DFT (r2SCAN) run on orthorhombic Zr6C4P (space group Cmcm, No. 63) finished: absorptive part of the interband relative permittivity at 0.5 eV = 44, absorptive part of the interband relative permittivity at 0.75 eV = 36, absorptive part of the interband relative permittivity at 1 eV = 28, absorptive part of the interband relative permittivity at 1.25 eV = 23, absorptive part of the interband relative permittivity at 1.5 eV = 17, absorptive part of the interband relative permittivity at 2 eV = 15
r²SCAN+rVV10 run on tetragonal Ba2NpSbS6 (space group P4/mmm, No. 123) finished: modulus of the Np atomic spin moment with SO coupling = 2.44 μB
DFT (r2SCAN) run on orthorhombic BaPt3Ga5 (space group Cmcm, No. 63) finished: Drude plasma energy ħΩ_p = 4.24 eV, rms band velocity at the Fermi level = 6.12 ×10⁵ m/s, resistivity–mean free path product (ρλ) = 18.4 ×10⁻¹⁶ Ω m², minimum unscreened plasma frequency = 2.40 eV, plasma frequency along the direction where it is highest = 5.76 eV, product of resistivity and electron mean free path along the most favourable axis = 10.8 ×10⁻¹⁶ Ω m²
r²SCAN+rVV10 run on tetragonal K2MgCl4 (space group I4/mmm, No. 139) finished: Mg quadrupolar coupling magnitude = 1.64 MHz, highest-frequency Mg NQR line = 0.492 MHz
r²SCAN+rVV10 shifted to the HSE06 gap run on CsK4CuAs2 (space group P63/mmc) finished: static refractive index n(0) = 2.43, optical permittivity ε_opt = 5.89, refractive index at 589 nm = 3.15, birefringence in the long-wavelength limit = 0.394, optical birefringence at 589 nm = 0.943, photon energy hν at the 1 per micron onset of direct absorption = 1.76 eV
DFT (r2SCAN) run on orthorhombic CaMg5Pd2 (space group Immm, No. 71) (remark: metallic, and in good metals electrons carry most of the heat) finished: Pugh's ratio B/G = 2.46, longitudinal acoustic velocity = 4.60 km s⁻¹, transverse acoustic velocity = 2.36 km s⁻¹, mean acoustic wave velocity = 2.65 km s⁻¹, Debye characteristic temperature = 282 K, theoretical minimum κ_L = 0.66 W/mK
r²SCAN+rVV10 shifted to the HSE06 gap run on monoclinic K3Sr2US6 (space group C2/m, No. 12) finished: index of refraction at 589 nm for light polarized perpendicular to the ab-plane = 2.08, refractive index along the b axis at 589 nm = 2.14, index of refraction along a at a wavelength of 589 nm = 2.15
r²SCAN+rVV10 run on monoclinic Sn3SbSe6 (space group P21/m, No. 11) finished: formation energy from the elements = -0.4 eV atom⁻¹